First-principles data

When the (010) face of NiCoGeSi (Pmc2_1, #26) (thickness t = 11.8 Å) is calculated with DFT (PBE), the mean nearest-neighbour distance is 2.290 Å, the height difference between the highest and lowest nuclei in the film is 10.46 Å and the minimum interatomic distance is 2.240 Å.
We ran DFT (PBEsol) on the (100) face of SnHfO4 (Cmmm, #65) (thickness t = 6.8 Å) and found that its mean nearest-neighbour distance is 1.999 Å, its height difference between the highest and lowest nuclei in the film is 6.314 Å and its minimum interatomic distance is 1.951 Å.
We ran DFT (PBEsol) on the (010) face of Ga4P2AsSb (Cm, #8) (thickness t = 6.0 Å) and found that its mean nearest-neighbour distance is 2.395 Å, its height difference between the highest and lowest nuclei in the film is 4.824 Å and its minimum interatomic distance is 2.317 Å.
We ran DFT (PBE) on the (100) face of NiLaSi (I4_1md, #109) (thickness t = 8.4 Å) and found that its mean nearest-neighbour distance is 2.540 Å, its height difference between the highest and lowest nuclei in the film is 6.335 Å and its minimum interatomic distance is 2.241 Å.
We ran DFT (PBE) on the (10-10) face of mercury(II) selenide (HgSe) (P3_221, #154) (thickness t = 8.7 Å) and found that its mean nearest-neighbour distance is 2.520 Å, its height difference between the highest and lowest nuclei in the film is 8.485 Å and its minimum interatomic distance is 2.483 Å.
When the (11-20) face of wurtzite gallium monoarsenide (P6_3mc, #186) (thickness t = 8.0 Å) is calculated with DFT (PBEsol), the mean nearest-neighbour distance is 2.436 Å, the height difference between the highest and lowest nuclei in the film is 6.465 Å and the minimum interatomic distance is 2.419 Å.
When the (110) face of rock-salt lanthanum monoantimonide (Fm-3m, #225) (thickness t = 11.4 Å) is calculated with DFT (PBEsol), the mean nearest-neighbour distance is 3.179 Å, the height difference between the highest and lowest nuclei in the film is 9.210 Å and the minimum interatomic distance is 3.108 Å.
We ran DFT (PBEsol) on the (100) face of ordered In0.4Al0.6As (I-4m2, #119) (thickness t = 4.1 Å) and found that its mean nearest-neighbour distance is 2.450 Å, its height difference between the highest and lowest nuclei in the film is 3.020 Å and its minimum interatomic distance is 2.391 Å.
When the (100) face of ordered Si1.5Ge0.5C (C2, #5) (thickness t = 14.9 Å) is calculated with DFT (PBEsol), the mean nearest-neighbour distance is 1.966 Å, the height difference between the highest and lowest nuclei in the film is 14.66 Å and the minimum interatomic distance is 1.792 Å.
When the (100) face of TiYGe (P4/nmm, #129) (thickness t = 10.0 Å) is calculated with DFT (PBEsol), the mean nearest-neighbour distance is 2.750 Å, the height difference between the highest and lowest nuclei in the film is 8.046 Å and the minimum interatomic distance is 2.599 Å.
We ran DFT (PBE) on the (100) surface of HfZr2N3 (P21/m) (5.6 Å film) and found that its mean nearest-neighbour distance is 2.086 Å, its height difference between the highest and lowest nuclei in the film is 4.270 Å and its minimum interatomic distance is 2.042 Å.
We ran DFT (PBE) on the (110) face of BiPtHf (I4mm, #107) (thickness t = 4.8 Å) and found that its mean nearest-neighbour distance is 2.735 Å, its height difference between the highest and lowest nuclei in the film is 2.610 Å and its minimum interatomic distance is 2.522 Å.
When the (001) face of FeB-type titanium monosilicide (thickness t = 5.0 Å) is calculated with DFT (PBEsol), the mean nearest-neighbour distance is 2.456 Å, the height difference between the highest and lowest nuclei in the film is 4.309 Å and the minimum interatomic distance is 2.373 Å.
We ran DFT (PBEsol) on the (001) surface of Li4NF (I41/a) (4.9 Å film) and found that its mean nearest-neighbour distance is 1.884 Å, its height difference between the highest and lowest nuclei in the film is 4.019 Å and its minimum interatomic distance is 1.867 Å.
We ran DFT (PBEsol) on the (001) face of rock-salt hafnium(III) nitride (Fm-3m, #225) (thickness t = 9.0 Å) and found that its mean nearest-neighbour distance is 2.184 Å, its height difference between the highest and lowest nuclei in the film is 6.854 Å and its minimum interatomic distance is 2.112 Å.
We ran DFT (PBEsol) on the (100) face of Ga2CdPdSr (P4/nmm, #129) (thickness t = 8.8 Å) and found that its mean nearest-neighbour distance is 2.681 Å, its height difference between the highest and lowest nuclei in the film is 7.553 Å and its minimum interatomic distance is 2.406 Å.